Relaxed structures from a DFT study of a Si dangling bond (backed by two Si and one O) near the interface of SiO2 on Si(001)

They can include metastable forms and reference structures, such as a clean host or a free molecule. Learned potentials proposed many of the starting structures, and made any amorphous part.

A reaction's end (ClH7O86Si166), relaxed in r2SCAN:
260
Lattice="12.1738 0 0 0 12.1738 0 -0.3008 0.1299 29.8115" pbc="T T T"
O 5.982 6.07 0.097
Si 9.366 11.238 0.124
O 3.82 1.385 0.206
Si 2.472 8.946 0.401
Si 2.269 0.922 0.535
O 10.425 10.077 0.483
Si 4.493 5.552 0.634
Si 11.739 7.673 0.626
Si 7.121 10.56 0.631
Si 5.297 1.921 0.693
Si 11.917 3.901 0.723
Si 7.468 6.619 0.669
Si 9.57 3.279 0.887
O 9.892 0.295 1.019
Si 2.331 10.978 1.674
Si 3.528 7.337 1.821
Si 6.12 0.077 1.918
Si 1.124 2.43 1.944
Si 7.21 8.585 1.934
Si 10.919 9.421 1.926
Si 8.423 4.962 2.025
Si 12.113 5.861 1.971
Si 4.829 3.734 2.064
Si 9.67 1.392 2.217
Si 4.181 11.556 3.139
Si 5.332 8.004 3.239
Si 0.525 10.412 3.159
Si 2.927 3.136 3.308
Si 1.773 6.634 3.251
Si 9.049 9.085 3.328
Si 7.812 0.684 3.428
Si 11.591 1.778 3.444
Si 6.653 4.28 3.401
Si 10.258 5.549 3.376
Si 1.134 8.543 4.535
Si 3.552 1.214 4.554
Si 6.001 6.172 4.634
Si 4.758 9.8 4.623
Si 10.885 3.674 4.684
Si 2.372 4.912 4.715
Si 8.449 10.956 4.662
Si -0.041 12.103 4.715
Si 7.211 2.477 4.779
Si 9.662 7.334 4.752
Si 1.787 0.601 6.009
Si 5.339 1.827 6.011
Si 0.529 4.299 6.037
Si 4.21 5.521 6.03
Si 7.81 6.727 6.049
Si 11.531 7.963 6.01
Si 2.938 9.149 5.965
Si 6.602 10.362 6.003
Si 10.268 11.549 6.038
Si 9.072 3.066 6.067
Si 9.675 1.222 7.386
Si 1.149 2.447 7.357
Si 4.783 3.668 7.371
Si 8.436 4.894 7.402
Si -0.066 6.127 7.38
Si 3.576 7.346 7.368
Si 7.215 8.551 7.397
Si 10.885 9.748 7.408
Si 2.363 10.957 7.372
Si 5.992 12.188 7.369
Si 7.829 0.629 8.722
Si 11.5 1.849 8.729
Si 2.963 3.069 8.727
Si 6.608 4.261 8.745
Si 10.277 5.512 8.736
Si 1.761 6.716 8.735
Si 0.535 10.384 8.748
Si 4.178 11.565 8.737
Si 5.401 7.928 8.753
Si 9.05 9.135 8.762
Si -0.07 0.046 10.103
Si 3.567 1.238 10.081
Si 7.237 2.448 10.103
Si 10.9 3.682 10.092
Si 2.378 4.889 10.098
Si 5.996 6.081 10.118
Si 9.643 7.293 10.122
Si 1.127 8.536 10.079
Si 4.798 9.755 10.099
Si 8.443 10.99 10.089
Si 5.396 1.837 11.436
Si 11.484 7.91 11.447
Si 2.961 9.12 11.416
Si 6.619 10.389 11.45
Si 10.266 11.62 11.444
Si 1.748 0.653 11.467
Si 9.067 3.089 11.454
Si 0.57 4.267 11.454
Si 4.179 5.479 11.502
Si 7.823 6.662 11.495
Si 10.843 9.758 12.749
Si 2.353 10.946 12.733
Si 9.686 1.288 12.817
Si 4.81 3.627 12.842
Si -0.034 6.082 12.802
Si 3.538 7.33 12.83
Si 7.196 8.536 12.767
Si 6.005 12.217 12.819
Si 1.184 2.478 12.877
Si 8.448 4.845 12.908
Si 5.378 7.966 14.139
Si 8.999 9.188 14.097
Si 0.533 10.295 14.051
Si 4.145 11.546 14.111
Si 7.834 0.747 14.16
Si 11.501 1.897 14.208
Si 10.358 5.478 14.182
Si 1.748 6.669 14.229
Si 3.044 3.004 14.272
Si 6.582 4.214 14.274
Si 9.724 7.383 15.403
Si 8.354 11.048 15.422
Si -0.043 12.133 15.364
Si 5.975 6.16 15.472
Si 1.075 8.518 15.529
Si 4.774 9.768 15.519
Si 3.587 1.095 15.605
Si 2.5 4.873 15.601
Si 10.92 3.69 15.663
Si 7.151 2.389 15.759
Si 7.939 6.613 16.627
Si 10.334 11.374 16.6
Si 1.798 0.087 16.803
Si 11.275 8.408 16.843
Si 2.844 9.33 16.802
Si 6.416 10.921 16.758
Si 8.875 3.57 16.917
Si 0.685 4.304 16.946
Si 5.514 1.05 16.988
Si 4.31 5.561 17
O 8.303 5.095 17.104
O 10.754 9.913 17.169
O 2.336 10.798 17.306
O 0.406 5.753 17.636
H 4.809 4.334 17.694
O 7.848 7.639 17.893
Cl 10.163 0.45 18.213
O 1.326 0.741 18.214
O 1.053 3.324 18.2
O 3.077 8.409 18.151
O 6.835 10.139 18.153
O 11.366 7.842 18.372
O 9.148 3.192 18.483
Si 4.138 7.271 18.65
Si 7.013 8.668 18.808
Si 11.735 6.36 18.872
H 7.513 0.69 18.951
O 5.535 8.042 18.975
Si 1.597 2.075 19.066
O 10.392 5.501 19.072
H 7.343 12.156 19.089
Si 4.626 1.364 19.217
O 3.206 2.195 19.287
Si 9.656 4.188 19.657
O 4.359 12.031 19.817
O 3.701 6.652 20.096
O 5.655 2.145 20.204
O 0.476 6.414 20.185
O 7.833 8.842 20.188
O 0.777 1.954 20.459
O 10.747 3.387 20.502
O 8.411 4.69 20.525
H 2.146 11.032 20.567
O 6.046 5.737 20.827
Si 3.477 11.409 21.049
O 8.67 11.18 21.144
O 8.041 1.553 21.187
Si 11.541 2.196 21.218
O 10.6 0.868 21.259
H 2.083 8.559 21.317
Si 4.65 6.351 21.385
Si 6.555 2.065 21.55
Si 8.104 9.712 21.526
Si 7.24 4.962 21.579
Si 9.099 0.449 21.717
Si 0.561 6.942 21.705
O 4.171 10.09 21.679
O 11.333 7.68 22.035
O 1.827 7.91 21.974
O 3.347 0.354 22.21
O 6.686 3.554 22.164
O 5.016 7.696 22.194
O 3.959 5.234 22.326
O 6.696 9.805 22.303
O 9.194 9.048 22.498
O 5.858 1.087 22.649
Si 5.209 9.246 22.583
O 11.808 2.701 22.733
O 0.736 5.655 22.66
O 7.743 5.875 22.82
Si 4.332 1.14 23.218
O 3.877 2.682 23.18
O 9.959 4.595 23.196
Si 10.396 8.257 23.206
O 8.989 0.462 23.333
Si 3.849 4.231 23.587
Si 10.985 3.531 23.854
Si 8.955 5.674 23.873
O 9.753 7.059 24.095
Si 1.053 5.298 24.198
O 11.289 9.173 24.21
O 4.968 9.431 24.184
O 2.428 4.484 24.306
O 11.304 0.26 24.458
Si 9.843 0.931 24.611
O 4.25 0.449 24.687
O 10.063 2.526 24.716
O 5.024 4.511 24.675
O -0.127 4.337 24.771
O 1.139 6.67 25.03
O 1.701 11.999 24.964
O 4.808 7.053 25.124
O 8.418 5.124 25.285
Si 5.432 8.509 25.439
O 7.06 8.5 25.587
Si 0.223 12.171 25.605
Si 11.179 9.391 25.822
Si 3.089 12.28 25.765
O 9.1 0.466 25.943
Si 4.943 5.621 25.852
O 9.586 9.433 26.081
O -0.248 10.764 26.295
Si 1.117 7.385 26.476
O 2.261 8.53 26.497
O 0.317 1.331 26.561
O 11.863 8.147 26.625
Si 8.072 9.266 26.604
O 2.914 1.403 26.73
Si 7.752 5.07 26.747
O 6.282 5.737 26.739
O 3.311 11.011 26.737
O 3.672 5.268 26.766
O 7.457 10.755 26.803
O 4.821 8.978 26.869
O 7.46 3.544 27.178
Si 8.28 12.091 27.196
Si 3.328 9.481 27.252
Si 1.56 1.938 27.454
O 1.75 3.559 27.611
O 1.38 6.219 27.592
O 7.262 1.025 27.766
Si 2.474 5.017 27.809
O 8.726 5.864 27.775
O 8.171 8.466 28.004
Si 7.285 2.51 28.4
O 9.319 11.711 28.372
Si 8.74 7.155 28.788
O 3.03 9.376 28.842
O 1.273 1.216 28.879
H -0.157 4.268 29.125
O 5.893 2.617 29.238
H 6.043 10.472 29.194
O 8.565 2.785 29.343
O 3.159 5.159 29.273
O 10.272 7.425 29.315
O 0.676 8.455 29.807

A reaction's end (ClH7O86Si166), relaxed in HSE06:
260
Lattice="12.1738 0 0 0 12.1738 0 -0.3008 0.1299 29.8115" pbc="T T T"
O 0.974 8.327 0.035
O 5.986 6.081 0.127
Si 9.375 11.25 0.158
O 3.828 1.374 0.253
Si 2.466 8.949 0.432
O 10.439 10.102 0.525
Si 2.278 0.92 0.578
Si 4.496 5.561 0.646
Si 5.306 1.917 0.719
Si 7.473 6.624 0.69
Si 11.732 7.679 0.654
Si 7.133 10.566 0.664
Si 11.919 3.904 0.765
Si 9.574 3.291 0.929
O 9.883 0.318 1.04
Si 2.335 10.978 1.709
Si 3.529 7.34 1.841
Si 6.126 0.078 1.948
Si 1.128 2.433 1.977
Si 12.112 5.869 1.999
Si 7.215 8.588 1.956
Si 10.924 9.427 1.957
Si 4.831 3.741 2.074
Si 8.426 4.976 2.055
Si 9.67 1.401 2.247
Si 0.531 10.413 3.188
Si 4.186 11.558 3.163
Si 2.934 3.144 3.327
Si 1.776 6.64 3.271
Si 5.334 8.009 3.254
Si 6.651 4.287 3.417
Si 10.261 5.558 3.4
Si 9.05 9.089 3.351
Si 7.814 0.688 3.454
Si 11.595 1.78 3.468
Si 3.557 1.221 4.567
Si 6.002 6.179 4.646
Si 1.14 8.546 4.555
Si 4.764 9.804 4.639
Si 10.887 3.679 4.698
Si 2.376 4.918 4.73
Si 8.452 10.96 4.68
Si -0.039 12.106 4.737
Si 7.211 2.486 4.795
Si 9.665 7.341 4.773
Si 1.792 0.609 6.02
Si 5.34 1.835 6.022
Si 0.531 4.304 6.046
Si 4.213 5.53 6.04
Si 11.535 7.971 6.024
Si 2.943 9.155 5.978
Si 6.606 10.367 6.016
Si 9.073 3.073 6.076
Si 7.81 6.733 6.059
Si 10.269 11.554 6.053
Si 9.675 1.23 7.392
Si 1.151 2.453 7.362
Si 4.785 3.677 7.377
Si 8.436 4.901 7.406
Si -0.063 6.133 7.385
Si 3.58 7.354 7.375
Si 7.219 8.556 7.403
Si 10.888 9.754 7.417
Si 2.368 10.965 7.378
Si 5.995 12.196 7.375
Si 7.83 0.638 8.725
Si 11.5 1.859 8.73
Si 2.965 3.076 8.728
Si 6.609 4.27 8.748
Si 10.277 5.519 8.734
Si 1.763 6.724 8.733
Si 0.539 10.394 8.748
Si 4.183 11.572 8.739
Si 5.406 7.934 8.755
Si 9.052 9.142 8.765
Si -0.07 0.056 10.097
Si 3.572 1.246 10.078
Si 7.239 2.458 10.1
Si 10.901 3.693 10.088
Si 2.379 4.897 10.09
Si 5.999 6.091 10.119
Si 9.644 7.298 10.118
Si 1.131 8.544 10.073
Si 4.805 9.761 10.094
Si 8.443 10.996 10.086
Si 5.401 1.844 11.433
Si 9.068 3.102 11.446
Si 0.571 4.28 11.443
Si 11.485 7.92 11.432
Si 2.968 9.125 11.403
Si 6.62 10.398 11.445
Si 10.267 11.627 11.434
Si 1.75 0.663 11.454
Si 4.177 5.487 11.492
Si 7.826 6.676 11.493
Si 10.842 9.762 12.732
Si 2.357 10.953 12.707
Si 9.683 1.297 12.797
Si 4.807 3.638 12.828
Si -0.03 6.098 12.786
Si 3.539 7.335 12.816
Si 7.203 8.551 12.764
Si 6.01 12.224 12.812
Si 1.19 2.491 12.855
Si 8.448 4.858 12.9
Si 0.541 10.291 14.015
Si 7.842 0.751 14.148
Si 5.378 7.969 14.118
Si 9.002 9.219 14.092
Si 4.137 11.562 14.087
Si 11.507 1.897 14.17
Si 10.359 5.507 14.162
Si 1.748 6.685 14.217
Si 3.043 3.015 14.255
Si 6.577 4.224 14.258
Si -0.039 12.124 15.308
Si 9.722 7.41 15.393
Si 8.401 11.081 15.434
Si 5.976 6.169 15.462
Si 1.072 8.532 15.517
Si 4.765 9.776 15.474
Si 3.582 1.109 15.584
Si 10.936 3.701 15.609
Si 2.501 4.887 15.58
Si 7.13 2.391 15.728
Si 7.943 6.622 16.617
Si 10.385 11.425 16.631
Si 6.412 10.92 16.695
Si 1.787 0.093 16.752
Si 8.881 3.589 16.826
Si 11.272 8.441 16.836
Si 2.849 9.35 16.775
Si 0.688 4.303 16.917
Si 5.503 1.032 16.966
Si 4.307 5.566 16.986
O 8.311 5.097 17.088
O 10.79 9.945 17.192
O 2.346 10.818 17.273
O 0.372 5.741 17.603
H 4.801 4.339 17.678
H 10.37 0.186 17.772
O 7.848 7.635 17.891
O 1.264 0.754 18.145
O 3.099 8.419 18.115
O 6.786 10.117 18.088
O 1.067 3.329 18.17
O 11.341 7.828 18.348
O 9.188 3.147 18.401
Si 4.144 7.283 18.632
Cl 7.987 0.461 18.654
H 8.527 1.66 18.659
Si 11.693 6.342 18.83
Si 7.006 8.678 18.784
Si 1.581 2.059 19.024
O 10.344 5.482 19.014
O 5.544 8.024 18.973
Si 4.611 1.315 19.214
O 3.188 2.146 19.254
Si 9.642 4.168 19.608
O 4.326 12.003 19.838
O 3.693 6.703 20.105
O 5.636 2.093 20.21
O 0.395 6.343 20.163
O 7.818 8.897 20.16
O 0.745 1.937 20.409
O 10.723 3.369 20.454
O 8.366 4.618 20.456
H 2.12 11.013 20.614
O 6.066 5.775 20.802
H 2.396 7.992 21.049
Si 3.451 11.39 21.083
O 10.56 0.864 21.209
Si 11.518 2.179 21.177
O 8.645 11.18 21.242
O 8.021 1.572 21.285
Si 4.668 6.353 21.374
Si 7.233 4.945 21.541
Si 8.088 9.698 21.54
Si 6.515 2.057 21.569
Si 0.536 6.975 21.638
O 1.693 8.093 21.695
O 4.188 10.102 21.719
Si 9.087 0.455 21.763
O 6.622 3.568 22.127
O 11.32 7.664 22.053
O 3.332 0.347 22.238
O 4.965 7.684 22.224
O 3.987 5.205 22.278
O 6.693 9.74 22.333
O 9.18 9.002 22.479
O 0.816 5.723 22.618
Si 5.194 9.232 22.616
O 5.83 1.099 22.684
O 11.787 2.688 22.687
O 7.768 5.835 22.78
Si 4.305 1.139 23.246
O 3.851 2.68 23.205
O 9.963 4.578 23.19
Si 10.377 8.239 23.213
O 9.037 0.495 23.376
Si 3.867 4.237 23.568
Si 11.015 3.533 23.83
Si 8.954 5.648 23.864
O 9.732 7.037 24.093
Si 1.089 5.346 24.154
O 11.256 9.159 24.22
O 4.966 9.412 24.216
O 2.463 4.542 24.285
O 11.334 0.268 24.496
O 5.043 4.53 24.647
O 4.24 0.458 24.718
Si 9.886 0.956 24.653
O 10.132 2.545 24.747
O -0.082 4.363 24.698
O 1.155 6.7 25.013
O 1.712 11.985 25.011
O 4.8 7.052 25.173
O 8.409 5.106 25.275
Si 5.427 8.506 25.481
O 7.051 8.511 25.634
Si 0.237 12.153 25.646
Si 11.174 9.371 25.832
Si 3.096 12.278 25.806
Si 4.949 5.602 25.856
O 9.135 0.498 25.983
O 9.588 9.409 26.112
O -0.251 10.741 26.305
Si 1.131 7.383 26.471
O 2.262 8.537 26.525
O 0.33 1.302 26.615
O 11.871 8.131 26.623
Si 8.075 9.276 26.637
Si 7.764 5.069 26.749
O 6.288 5.715 26.735
O 2.92 1.396 26.773
O 3.695 5.2 26.769
O 7.488 10.776 26.816
O 3.323 11.013 26.776
O 4.815 8.979 26.906
O 7.485 3.552 27.21
Si 8.308 12.108 27.224
Si 3.324 9.484 27.286
Si 1.568 1.926 27.497
O 1.753 3.546 27.647
O 1.406 6.201 27.563
O 7.291 1.039 27.793
Si 2.491 5.001 27.813
O 8.727 5.893 27.762
O 8.169 8.484 28.041
Si 7.3 2.521 28.431
O 9.331 11.715 28.406
Si 8.74 7.162 28.801
O 1.285 1.215 28.924
O 3.018 9.381 28.872
H -0.162 4.265 29.166
H 6.057 10.483 29.226
O 5.905 2.605 29.264
O 3.17 5.183 29.274
O 10.264 7.43 29.344
O 8.566 2.813 29.382

A reaction's end (ClH7O86Si166), relaxed in HSE06:
260
Lattice="12.1738 0 0 0 12.1738 0 -0.3008 0.1299 29.8115" pbc="T T T"
O 0.973 8.329 0.031
O 5.983 6.081 0.13
Si 9.372 11.258 0.14
O 3.822 1.373 0.251
Si 2.466 8.955 0.419
O 10.433 10.108 0.516
Si 2.269 0.921 0.565
Si 4.493 5.56 0.646
Si 5.299 1.914 0.723
Si 7.468 6.627 0.697
Si 11.732 7.684 0.654
Si 7.13 10.568 0.657
Si 11.911 3.908 0.763
Si 9.566 3.293 0.927
O 9.874 0.323 1.03
Si 2.329 10.98 1.702
Si 3.525 7.343 1.835
Si 6.121 0.075 1.949
Si 10.918 9.434 1.949
Si 1.121 2.432 1.97
Si 12.107 5.872 2.001
Si 7.21 8.593 1.958
Si 4.825 3.739 2.076
Si 8.419 4.975 2.059
Si 9.664 1.4 2.243
Si 0.525 10.414 3.184
Si 4.179 11.555 3.161
Si 2.926 3.142 3.324
Si 1.773 6.641 3.269
Si 5.328 8.009 3.254
Si 9.047 9.091 3.35
Si 6.645 4.284 3.42
Si 10.255 5.558 3.402
Si 7.809 0.686 3.454
Si 11.589 1.778 3.463
Si 3.549 1.218 4.566
Si 5.995 6.178 4.648
Si 1.133 8.545 4.554
Si 4.755 9.801 4.641
Si 10.882 3.677 4.698
Si 2.37 4.917 4.729
Si 8.446 10.958 4.682
Si -0.045 12.106 4.735
Si 7.206 2.482 4.797
Si 9.658 7.342 4.775
Si 1.785 0.607 6.021
Si 5.333 1.83 6.021
Si 0.525 4.303 6.047
Si 4.207 5.526 6.042
Si 11.529 7.969 6.026
Si 2.934 9.152 5.98
Si 6.598 10.364 6.018
Si 9.069 3.071 6.079
Si 7.803 6.732 6.063
Si 10.264 11.553 6.054
Si 9.67 1.227 7.396
Si 1.145 2.452 7.364
Si 4.777 3.67 7.377
Si 8.432 4.898 7.41
Si -0.069 6.13 7.39
Si 3.571 7.349 7.379
Si 7.208 8.554 7.41
Si 10.882 9.752 7.421
Si 2.359 10.963 7.381
Si 5.986 12.191 7.377
Si 7.823 0.633 8.727
Si 11.495 1.855 8.735
Si 2.957 3.074 8.732
Si 6.602 4.261 8.746
Si 10.273 5.516 8.742
Si 1.757 6.719 8.742
Si 4.172 11.57 8.742
Si 5.392 7.931 8.763
Si 9.045 9.138 8.769
Si 0.532 10.391 8.755
Si -0.074 0.053 10.106
Si 3.56 1.243 10.082
Si 7.231 2.451 10.103
Si 10.897 3.686 10.096
Si 2.373 4.891 10.101
Si 5.987 6.078 10.115
Si 9.638 7.295 10.125
Si 1.124 8.541 10.08
Si 4.787 9.761 10.104
Si 8.436 10.993 10.09
Si 5.388 1.843 11.432
Si 11.481 7.914 11.443
Si 2.951 9.129 11.422
Si 6.61 10.394 11.446
Si 10.26 11.624 11.44
Si 1.744 0.66 11.47
Si 9.061 3.092 11.451
Si 0.568 4.267 11.457
Si 4.172 5.483 11.503
Si 7.814 6.657 11.485
Si 7.18 8.529 12.747
Si 10.838 9.762 12.739
Si 2.338 10.955 12.739
Si 9.679 1.291 12.809
Si 4.804 3.631 12.839
Si -0.037 6.087 12.794
Si 3.532 7.336 12.826
Si 5.996 12.224 12.81
Si 1.183 2.48 12.882
Si 8.44 4.847 12.902
Si 7.824 0.751 14.145
Si 5.37 7.974 14.133
Si 8.986 9.174 14.059
Si 0.513 10.309 14.057
Si 4.139 11.551 14.105
Si 11.492 1.899 14.201
Si 10.353 5.482 14.165
Si 1.744 6.675 14.219
Si 3.047 3.006 14.276
Si 6.575 4.216 14.268
Si 9.719 7.387 15.379
Si 8.337 11.027 15.367
Si -0.074 12.143 15.381
Si 5.971 6.167 15.462
Si 1.074 8.526 15.517
Si 4.775 9.781 15.512
Si 3.59 1.091 15.608
Si 10.915 3.698 15.642
Si 2.502 4.885 15.592
Si 7.149 2.391 15.747
Si 7.938 6.622 16.61
Si 10.279 11.359 16.581
Si 6.431 10.928 16.747
Si 1.785 0.086 16.796
Si 11.272 8.412 16.817
Si 2.845 9.338 16.789
Si 8.872 3.579 16.895
Si 0.683 4.305 16.923
Si 5.532 1.04 16.985
Si 4.312 5.567 16.995
O 8.291 5.099 17.071
O 10.744 9.913 17.145
O 2.328 10.8 17.291
O 0.398 5.747 17.616
H 4.808 4.339 17.683
O 7.855 7.659 17.866
O 3.094 8.409 18.127
O 6.86 10.164 18.143
Cl 9.861 0.382 18.183
O 1.29 0.74 18.197
O 1.059 3.317 18.164
O 11.365 7.84 18.342
O 9.149 3.204 18.458
Si 4.161 7.29 18.638
Si 11.72 6.356 18.841
Si 7.033 8.69 18.789
O 5.556 8.059 18.948
Si 1.589 2.072 19.041
O 10.371 5.509 19.025
Si 4.609 1.33 19.205
O 3.199 2.174 19.244
Si 9.659 4.196 19.628
O 4.327 12.014 19.818
H 11.63 10.023 19.994
O 3.727 6.714 20.115
O 5.64 2.111 20.181
O 0.432 6.376 20.168
O 7.842 8.853 20.173
O 0.774 1.968 20.436
O 10.756 3.404 20.47
O 8.431 4.697 20.516
H 11.84 10.547 20.48
H 2.137 11.005 20.608
O 6.08 5.75 20.823
O 8.007 1.482 21.119
H 2.398 8.017 21.092
Si 3.465 11.395 21.071
O 10.591 0.887 21.219
Si 11.537 2.209 21.189
O 8.705 11.161 21.177
Si 4.694 6.361 21.388
Si 6.547 2.031 21.516
Si 8.119 9.699 21.524
Si 7.26 4.942 21.568
Si 9.105 0.45 21.701
Si 0.549 6.966 21.662
O 4.212 10.113 21.709
O 1.717 8.071 21.765
O 6.703 3.524 22.11
O 11.325 7.645 22.07
O 3.345 0.362 22.215
O 5.016 7.701 22.214
O 3.994 5.232 22.301
O 6.72 9.783 22.311
O 9.193 9.01 22.489
O 5.852 1.087 22.642
O 0.809 5.696 22.626
Si 5.23 9.252 22.604
O 11.797 2.701 22.707
O 7.739 5.825 22.837
Si 4.331 1.145 23.219
O 3.892 2.691 23.183
O 9.964 4.588 23.211
Si 10.383 8.235 23.222
O 9.012 0.537 23.316
Si 3.875 4.241 23.573
Si 11.011 3.536 23.846
Si 8.952 5.652 23.891
O 9.726 7.046 24.109
Si 1.089 5.327 24.163
O 11.264 9.158 24.224
O 4.997 9.424 24.204
O 2.461 4.516 24.286
O 11.304 0.255 24.481
Si 9.857 0.953 24.617
O 4.242 0.463 24.692
O 10.119 2.539 24.745
O -0.085 4.357 24.724
O 5.046 4.534 24.657
O 1.162 6.687 25.014
O 1.699 12.003 24.977
O 4.805 7.062 25.169
O 8.429 5.105 25.308
Si 5.438 8.515 25.473
O 7.061 8.507 25.634
Si 0.225 12.161 25.622
Si 3.088 0.111 25.772
Si 11.181 9.376 25.834
O 9.091 0.481 25.935
Si 4.952 5.614 25.858
O 9.595 9.416 26.12
O -0.243 10.748 26.297
Si 1.134 7.38 26.468
O 2.269 8.529 26.514
O 0.323 1.309 26.594
O 11.879 8.134 26.623
Si 8.08 9.272 26.641
O 2.914 1.399 26.746
O 6.29 5.729 26.74
O 3.306 11.015 26.739
Si 7.76 5.07 26.768
O 3.695 5.216 26.768
O 7.481 10.766 26.826
O 4.817 8.996 26.893
O 7.465 3.553 27.217
Si 8.298 12.107 27.207
Si 3.322 9.492 27.268
Si 1.565 1.927 27.477
O 1.756 3.547 27.636
O 1.404 6.203 27.567
O 7.287 1.038 27.785
Si 2.491 5.003 27.811
O 8.722 5.881 27.791
O 8.171 8.479 28.043
Si 7.292 2.516 28.433
O 9.332 11.728 28.388
Si 8.738 7.162 28.813
O 1.286 1.215 28.906
O 3.012 9.396 28.856
H -0.168 4.27 29.164
H 6.045 10.481 29.225
O 5.899 2.596 29.268
O 3.17 5.176 29.273
O 10.265 7.43 29.348
O 8.559 2.811 29.382
